First-principles data

When Rb2KCu3AsP in R3m is calculated with DFT-PBEsol, the formation energy is -0.3 eV atom⁻¹.